First-principles data

At the r2SCAN level, Fe substituting for Pd (12-fold site) in Pd7CuP2 in Fmmm (1 in 21) shows a ΔE_sub of 0.78 eV.
According to OFR2, a neutral rhodium vacancy (V_Rh) in Al5 Hf1 Rh2 in I4/mmm (40-atom cell) has a D(E) averaged from about 0.4 eV below to about 0.4 eV above EF of 0.373 states/eV per atom.